DFT results

r2SCAN+D3(BJ) run on CuBr2 in C2/m, -1.6% biaxial strain in the (001) plane finished: maximum distance from Br to its first-shell neighbors = 2.401 Å, out-of-plane strain ε⊥ for the (001) orientation = 1.228 %
GGA-PBE run on Br3 Cs2 Ge2 I3 in Pmmm, at 1.5 GPa finished: maximum distance from Br to its first-shell neighbors = 2.871 Å, volume strain εV = -6.213 %
GGA-PBEsol run on ordered LiCl0.8Br0.2 in Immm, at 7.5 GPa finished: maximum distance from Br to its first-shell neighbors = 2.524 Å, volume strain εV = -14.59 %
PBE+D3(BJ) run on bismuth selenobromide in Pnma, +1.6% uniaxial strain along [100] finished: maximum distance from Br to its first-shell neighbors = 3.064 Å
GGA-PBEsol run on Cs3Cl2Br in Immm finished: maximum distance from Br to its first-shell neighbors = 3.575 Å
GGA-PBE run on Br1 Cu1 In2 Se3 in P1, -1% uniaxial strain along [100] finished: maximum distance from Br to its first-shell neighbors = 2.754 Å, avg. transverse strain εT = 0.319 %
PBE+D3(BJ) run on TiF2Br2 in Cmmm finished: maximum distance from Br to its first-shell neighbors = 2.405 Å
GGA-PBEsol run on Bi1 Br1 In2 in Imm2, +1.5% biaxial strain in the (001) plane finished: maximum distance from Br to its first-shell neighbors = 3.057 Å, out-of-plane strain ε⊥ for the (001) orientation = -1.448 %